## CH3 on Al-terminated ZrAl3(110) with the ZrAl₃-type (D0₂₃) structure
detailed balance with unit sticking on rev-vdW-DF2 results
remark: this method missed its lab check on binding energies
log10(k_des/s⁻¹) at 200 °C: -6.6
log10(k_des/s⁻¹) at 300 °C: -2.8
log10(k_des/s⁻¹) at 400 °C: -0.2

## adsorbate-free Al(111), gain peak (mostly the antisymmetric C-H stretch of CH3 bonded to N; the 4th highest in wavenumber of 5 such) in the infrared difference spectrum (after less before, reacting groups only, field normal to the surface, 20 cm-1 line width) of the step Hf(NMe2)4 → Hf(NMe2)3* + NMe2*, supercell cross-section 1.1 nm²
r²SCAN+rVV10 results
remark: such values missed their lab check in r2SCAN+rVV10; the product may have lower forms
ν̃_harm: 2981 cm-1

## C_N near the Si3N4/GaN heterointerface on the polar faces, Si3N4/GaN interface 1, gallium-polar (0001) orientation of the GaN, 1.4 Å into the GaN
hybrid DFT (HSE06) results
remark: one site in one model; this method missed its lab check
Fermi level position above the GaN VBM where the stable charge state changes between +1 and 0: 0.34 eV
Fermi level position above the GaN VBM where the stable charge state changes between 0 and -1: 1.02 eV

## the gas-phase ligand exchange RuHCl3 + SiH4 → RuH2Cl2 + SiH3Cl
ωB97X-D3(BJ) results
remark: a ground state's spin is unsure
ΔSr(T = 298 K, P = 1 bar): 27.4 J/(mol K)
zero-point energy correction to the reaction enthalpy: 0.5 kJ/mol

## O-deficient site (V_O) with added H close to the a-ZrO2/a-Al2O3 interface, in the amorphous Al2O3, 0.1 Å away from interface 1
DFT (r2SCAN) results
remark: one site in one model; the passivant doesn't stay bonded at the defect; its depth differs with its charge; this method missed its lab check
d(O-H), q = +3: 0.996 angstrom
ωe of the O-H stretch, charge state +3: 3085 cm-1
O-H stretch wavenumber with anharmonic correction, charge +3: 2710 cm-1
harmonic ν̃(O–D) for defect charge +3: 2246 cm-1
anharmonic O-D stretching frequency, charge state +3: 2051 cm-1

## NO adsorbate on the clean (100) surface of copper, molecular adsorption, coverage 0.99 nm⁻²
RPBE results
shortest N(adsorbate)-Cu(surface) bond length: 2.15 angstrom

## ligand-exchange pathway from WH2(O)Cl2 + AlH3 to WH3(O)Cl + AlH2Cl in the gas phase
PW6B95-D3(BJ)//ωB97X-D3(BJ) results
remark: not checked against measurements
ΔHr(T = 298 K): -58.0 kJ/mol

## hydrogenated amorphous carbon (a-C:H) with 36% H (modelled as C96H54), reaction C-C + HBr → C-Br + H-C of one molecule with one C-C bond, lowest found in a search over such bonds
rev-vdW-DF2 on r²SCAN+rVV10 geometries results
remark: barely checked against measurements; the glass is a bond-switching model; probably about 0.2 eV too low, to judge by coupled cluster on molecules; the molecule may have easier ways to react
TS energy (relative to the isolated molecule and bare glass): 0.24 eV

## GaN with SiO2 films on its polar faces, N atom (bonded to 1 Si at 1.68 Å and 3 Ga at 1.98 to 2.04 Å; bonded to the added Si; 1.5 Å into the GaN from the interface at the Ga face (0001) of GaN) at a Ga dangling bond (backed by three N) with Si in place of the Ga (charge +2; 1.3 Å into the GaN from the interface at the Ga face (0001) of GaN) in a stack
HSE06 ΔSCF results
remark: atoms' shifts narrowly missed their lab check; one small model of the interface
EB(N 1s) − ⟨EB⟩(N 1s inside defect-free GaN): 1.54 eV

## 4H-carborundum, complex of N on the C site and Ti on the Si site, 4H polytype, charge 0, spin 1/2, on the hexagonal site of C and the quasi-cubic site of Si, about Cs symmetry, nucleus: N with 3 Si at 1.83 Å and 1 Ti at 2.11 Å, part of the defect, 2.11 Å from the atom with the most spin
hybrid DFT (HSE06) results
p-orbital spin population in the atom's PAW sphere: -0.001 electrons

## TaSi2 (space group P6222), Cl migration by the interstitial mechanism
RPBE on rescaled r²SCAN geometries results
remark: not checked against measurements
Em in the (001) plane (w/o ZPE): 0.82 eV
ZPE-corrected (001) in-plane migration barrier (ZPE from r2SCAN): 0.79 eV

## low-cristobalite SiO2 (101) facet terminated by single silanols at 4.9/nm², C atom (in C10H28GeO2SbSi2; bonded to 2 H, O and C; one of 2 alike) of the adsorbed product of the step O-Ge(OEt)3* + Sb(SiMe3)3 → O-Ge(OEt)2(Sb(SiMe3)2)* + SiMe3(OEt) (earlier: Ge(OEt)4 binds at O-H and loses OEt as EtOH), surface coverage 0.61 nm⁻²
HSE06 ΔSCF on r²SCAN+rVV10 geometries results
remark: its lab check passed, but had no case like this; the product may have lower forms; less sure, as electrons probably drifted into a level that the hole pulls down
EB(C 1s) (adsorbate-free surface E_vac = 0, calibrated to one experimental line): 292.05 eV

## non-crystalline In-Ga oxide of metal composition In:Ga = 1:2, Ga atom (neighbours O at 1.87, 1.92, 1.96 and 2.00 Å; H at 1.70 Å; nearest metal In at 3.05 Å; 1.7 Å from the defect) at an O vacancy with one H 2.7 Å away (charge -1; as H on metal; the missing O was bonded to 1 In and 2 Ga; the metals nearest to the vacant site are Ga at 0.8 Å, In at 2.3 Å, Ga at 2.8 Å, Ga at 3.2 Å and Ga at 3.5 Å)
DFT (r2SCAN) results
remark: not checked against measurements; a learned potential made the glass; metals trap two of the electrons, and in HSE06 such forms are almost never as stable as charge +1; without the cell's charged background, about 0.2 eV higher per unit of positive charge; with the core hole its sign may differ
initial-state ΔBE(Ga 1s) vs. the Ga mean in the defect-free film: -0.15 eV
defect-induced initial-state shift in the Ga 1s binding energy of the same atom: -0.09 eV

## reaction Cu(hfac)(vtms)* → Cu(CF3C(O)CC(CF3)O)(vtms)* + H* on Al-terminated θ-CuAl2(001) precovered with 1.6 CH3CH(CH2)CH3 per nm², 1.83 nm² cell, hfac: hexafluoroacetylacetonate, vtms: vinyltrimethylsilane, SiC5H12
RPBE//rev-vdW-DF2 results
remark: the layer has a lower arrangement that the search missed
activation barrier relative to the adsorbed reactant: 2.69 eV
TS energy vs. gas-phase reactant: 1.66 eV

## interstitial C at the coincidence interface of C54 TiSi2(001) with bcc Ta(110), solute areal density 1/(1.18 nm²), lattice-matched with 6:15 surface cells at a relative rotation of 10.7°, Ta lattice strained 1.6% and 0.2%, lattice parameters ordered a < b < c
DFT (r2SCAN) results
remark: this method missed its lab check; an idealized interface, with no sites tried inside the Ta; on the faces it's nearly two separate defects; the conductor would break within itself first
Rice-Wang change in work of separation per solute atom, solute on the TiSi2 fracture surface (negative if embrittling): 0.82 eV
W_sep(segregated) − W_sep(clean) per unit area, solute on the TiSi2 fracture surface: 0.11 J/m^2

## post-reaction complex of the gas-phase protolysis Ti(N(CH3)2)4 + H2O2 → Ti(N(CH3)2)3(OOH) + HN(CH3)2, spin multiplicity 1
ωB97M-V//ωB97X-D3(BJ) results
remark: not checked against measurements
enthalpy relative to the separated reactants at 298 K: -130.0 kJ/mol

## monoclinic hafnium(IV) oxide, complex of S on the O site and Ta on the Hf site, charge -1, spin 1, on the O site with 3 Hf at a mean 2.08 Å, about C1 symmetry, nucleus: S with 1 Ta at 2.33 Å, 3 Hf at 2.37 to 3.07 Å and 1 O at 2.68 Å, part of the defect, 2.33 Å from the atom with the most spin
PBEsol on HSE06 geometries results
remark: the isotropic part lacks core polarization
isotropic ³³S hyperfine constant: -4.50 MHz
³³S anisotropic hf interaction constant b (A_parallel = a_iso + 2b): -0.61 MHz

## Al(CH3)3* on F-precovered Mo(321), 10.8 F nm⁻², cell cross-section 1.11 nm^2
rev-vdW-DF2 results
remark: a pose with a barely broken bond is lower; an adsorbed state may be short-lived; it may split as it lands
net QTAIM charge on the adsorbate: 0.09 e
Δφ on adsorption: 0.21 eV
wavenumber of the stiffest harmonic adsorbate mode: 3006 cm-1

## an extra F atom in amorphous Ru70Ta30, in one cell, at the most stable site, with nearby atoms Ta 2.08, Ta 2.10, Ru 2.33, Ru 2.35 Å away, without zero-point energy
RPBE on rescaled r²SCAN geometries results
remark: not checked against measurements; a learned potential made the glass
solution energy per atom at the most stable site relative to F2 gas: -1.50 eV

## gallium dangling bond back-bonded to three arsenic atoms near the interface of Al2O3 with the (110) surface of In0.5Ga0.5As, 1.2 Å into the In0.5Ga0.5As from interface 1, the upper (110) face of In0.5Ga0.5As against Al2O3, total charge 0, reaction: Ga• + H2O → Ga-OH + H
DFT (r2SCAN) results
remark: one path at one site in one model; the released atom ends up bonded, not free; a carrier stays in the bands, so the reacting atoms have another charge; only H's modes are counted; not checked against measurements
ΔE_ZPE‡ (forward, H): -0.176 eV
zero-point energy correction to the forward activation energy, with deuterium: -0.125 eV
ZPVE correction to the reverse reaction barrier with H: -0.073 eV
ZPE correction to the reverse activation energy (D): -0.052 eV
ZPE(final state) − ZPE(initial state), H isotope: -0.103 eV
change in reaction energy due to zero-point energy, deuterated: -0.073 eV

## Si2N2O in non-crystalline form, reaction Si-O + CH3OH → Si-OCH3 + H-O of one molecule with one Si-O bond, one bond selected for low TS and product energies, r = 1.63 Å, CN(attacked Si) = 3 O + 1 N, CN(leaving O) = 2 Si, angle at the leaving atom 120°
r²SCAN on r²SCAN+rVV10 geometries results
remark: not checked against measurements; a learned potential made the glass
insertion energy of the intact molecule from the gas phase to a site beside the bond in the empty glass: -0.18 eV

## PtCl2(CO)2 adsorbed on Si-terminated PtSi(011) (axes b < a < c) with 5.7 I per nm² adsorbed beforehand, cell cross-section 1.58 nm^2
r²SCAN+rVV10//rev-vdW-DF2 results
remark: the same calculation in rev-vdW-DF2 missed its lab check on clean surfaces; the surface itself rearranges; it may split as it lands
E_ads (negative if bound): -0.65 eV

## alpha-aluminum(III) oxide (space group R-3c, #167), complex of Cl on the O site and F on the O site, minimum-energy configuration at every charge state
DD-r²SCAN results
remark: not checked against measurements
lowest principal value of the defect elastic dipole, q = -2, Fermi energy at the valence-band maximum (expansion positive): 24.5 eV
middle principal elastic dipole moment at charge -2, Fermi level at VBM (sign convention: positive expands the crystal): 48.2 eV
maximum eigenvalue of the elastic dipole tensor Pij for q = -2 and EF = E_VBM (positive = expansive): 71.4 eV

## initially bare bixbyite Y2O3(111), after adsorbing 9.3 HBr per nm², 1.94 nm² cell
HSE06//r²SCAN+rVV10 results
remark: a rebuilt layer, which a real surface needn't reach
valence band maximum of the slab's upper half relative to vacuum: -7.62 eV
LUMO energy of the top half of the slab with respect to the vacuum level: -2.34 eV